Simulation summary

When UN (Fm-3m) is measured, the ordered moment is 0.75 μB (NaCl type, for U, 0 K, neutron diffraction). revTPSS gives the uranium nitride UN (Fm-3m) a local spin moment on U of 1.05 μB.

RPBE gives α-Si2U a local spin moment on U of 1.78 μB.

r2SCAN+D4 predicts that rock-salt OU has a local spin moment on U of 1.68 μB.

HSEsol predicts that the uranium boride UB4 (P4/mbm) has a local spin moment on U of 1.83 μB.

In experiments on UAs2 (P4/nmm), the ordered moment is 1.6 μB (tetragonal, for U, neutron diffraction). AM05 gives UAs2 (P4/nmm) a local spin moment on U of 1.24 μB.

When O2U (Fm-3m) is measured, the ordered moment is 1.78 μB (fluorite, single crystal, for U, 5 K, neutron diffraction). HSE06+D3 gives fluorite O2U a local spin moment on U of 1.70 μB.

AM05 gives the uranium boride UB2 (P6/mmm) a local spin moment on U of 0.00 μB.

PBE+D3 predicts that UAl3 (Pm-3m) has a local spin moment on U of 1.98 μB.

When URu2Si2 (I4/mmm) is measured, the ordered moment is 0.03 μB (for U, approximate saturation moment). r2SCAN+rVV10 gives the uranium ruthenium silicide URu2Si2 (I4/mmm) a local spin moment on U of 2.23 μB.